Simulation summary

crystal  system  method  remark  core-level F 1s binding-energy shift (relative to F bonded to Cl in gaseous ClF3, a mean over 3 such atoms) [eV]  initial-state part of the F 1s shift (relative to F bonded to Cl in gaseous ClF3, a mean over 3 such atoms) [eV]  final-state (screening) part of the F 1s shift (relative to F bonded to Cl in gaseous ClF3, a mean over 3 such atoms) [eV]
F-terminated amorphous HfO2 (6.7 F nm⁻²)  F atom (bonded to 2 Hf of the surface) of reacted ClF3 (split into ClF2 (on Hf) and F (on Hf)), 0.84 nm⁻² coverage  r2SCAN ΔSCF on r2SCAN+rVV10 geometries  not checked against measurements; one small patch, and a learned potential made the glass; the surface is metastable, as it has a lower form; other products may be lower  -3.17  -1.86  -1.31